Simulation summary

PBE+D3(BJ) gives monoclinic hafnium zirconium sulfide Hf2ZrS6 (space group C2/m, #12) (biaxially strained by -4.5% in the (001) plane) a lattice constant a of 12.51 Å, a lattice constant b of 3.453 Å, a lattice constant c of 8.789 Å, a density of 5.786 g/cm³, a mean distance to the nearest neighbour of 2.512 Å and a shortest distance from S to its first shell of neighbours of 2.507 Å.